{"formula": "monoclinic UBr2Cl2", "sg": "C2/m", "xc": "r2SCAN+rVV10", "hole mass (along b) [m_e]": 8.2, "hole mass (along a) [m_e]": 15}
{"formula": "K6TeO6", "sg": "R-3", "xc": "r²SCAN", "hole mass (in the ab plane) [m_e]": 12, "hole mass (along c) [m_e]": 24}
{"formula": "monoclinic K6Br5Cl", "sg": "C2/m", "xc": "r2SCAN+rVV10", "hole mass (at 4° from the normal to the ab plane) [m_e]": 3.7, "hole mass (across that direction) [m_e]": 3.4}
{"formula": "rhombohedral RbBr2Cl", "sg": "R3m", "xc": "r2SCAN+rVV10", "hole mass (in the ab plane) [m_e]": 3.2, "hole mass (along c) [m_e]": 1.4}
{"formula": "monoclinic cesium copper gold sulfide (CsCu2AuS2)", "sg": "C2/m", "xc": "r2SCAN+rVV10", "hole mass (along b) [m_e]": 0.39, "hole mass (at 6° from the normal to the bc plane) [m_e]": 0.81, "hole mass (at 6° from c) [m_e]": 1.7}
{"formula": "monoclinic strontium nickel plutonium oxide (SrNiPuO6)", "sg": "C2/c", "xc": "r2SCAN+U", "hole mass (at 2° from a) [m_e]": 13, "hole mass (along b) [m_e]": 44, "hole mass (at 2° from the normal to the ab plane) [m_e]": 49}
{"formula": "monoclinic francium thorium fluoride (Fr3ThF7)", "sg": "Cm", "xc": "r²SCAN", "hole mass (at 13° from [101]) [m_e]": 7.5, "hole mass (along b) [m_e]": 29, "hole mass (along [10−1]) [m_e]": 40}
{"formula": "trigonal Fr2SeO3", "sg": "P-3m1", "xc": "r2SCAN+rVV10", "hole mass (in the ab plane) [m_e]": 3.9, "hole mass (along c) [m_e]": 1.7}